crystal	space group	expt.	functional	computed energy gap [eV]
CsLa3CCl6	C2/m, No. 12	-	DFT-HSE06	0.69
HgCoNpO6	P-31c, No. 163	-	DFT-HSE06	2.03
Sc2Ni	C2/m, No. 12	Sc2Ni (fcc, Fd-3m): band gap 0 eV (a metal, no gap)	DFT-r2SCAN	0.00
Y2HfNbN4	P2/m	-	DFT-r2SCAN	0.00